Simulation summary

Sc3ZrCu2 [No. 123], under biaxial strain of -2.4% in the (001) plane by DFT-HSE06 => volume 19.1 A^3/atom
CsPSSe2 [No. 71], uniaxial [100] strain of +1.6% by MS1 => energy difference ΔE with respect to the unstrained lattice 0.398 meV atom⁻¹, σ (uniaxial, tension positive) 0.261 GPa